| Compound | Space group | Case | Theory | Mean distance from Te to its 6 nearest neighbours [Å] | Mean distance from Se to its 6 nearest neighbours [Å] |
|---|---|---|---|---|---|
| ordered PbSnSTe0.5Se0.5 | Pm | 3 + 3 superlattice | PBEsol | 3.133 | 3.028 |